Computed values

wurtzite GaN (P63mc), As on N's site next to P on N's site, charge 0, C1 symmetry by HSE06 at r2SCAN's lattice => average P–Ga bond length over 4 bonds to the defect P 2.201 Å